Simulation summary

| Crystal | System | Theory | Remark | Interfacial energy of the grain boundary [J/m2] |
|---|---|---|---|---|
| Σ9 (114)[1-10] symmetric tilt grain boundary in rock-salt TaC | - | RPBE | not checked against measurements | 1.916 |
| (021) twin in C54 TiSi₂ | a < b < c | RPBE | not checked against measurements | 1.221 |
| (210) twin boundary in NiSi with the MnP structure | - | RPBE | not checked against measurements | 0.658 |
| Σ29 (730)[001] symmetric tilt grain boundary in bcc Nb | - | RPBE | the same calculation in r2SCAN missed its lab check; may depend on the cell's size | 1.218 |